First-principles data

formula, space group, theory, remark, result
PrZn3MnN4, "C2/m, no. 12", r2SCAN meta-GGA, 4f moments left out, magnetic moment 0.00 μB/atom
Na2Li2AgCl5(105), "Immm, no. 71", r2SCAN meta-GGA, -, surface energy 0.19 J/m2